When a defect pair of aluminum-site hafnium and aluminum-site gallium (Hf_Al–Ga_Al) in α-Al2O3 (charge 0, spin 1/2, about C3 symmetry, nucleus: Al with 6 O at 1.84 to 1.99 Å, 3.37 Å from the atom with the most spin, mean of 3 alike) is calculated with DD-PBE0 on HSE06 geometries (remark: this charge is never the stable one; the isotropic part lacks core polarization), the ²⁷Al isotropic hyperfine coupling constant is 3.73 MHz and the ²⁷Al dipolar hyperfine coupling b (A∥ = a_iso + 2b) is 0.45 MHz.
We ran PBEsol on HSE06 geometries on Si on Al's site next to Zr on Al's site in wurtzite AlN in P63mc (charge 0, spin 1, about C1 symmetry, nucleus: Al with 4 N at 1.83 to 1.90 Å, 3.21 Å from the atom with the most spin) (remark: the isotropic part lacks core polarization) and found that its ²⁷Al isotropic hyperfine coupling constant is 15.4 MHz and its ²⁷Al dipolar hyperfine coupling b (A∥ = a_iso + 2b) is 0.67 MHz.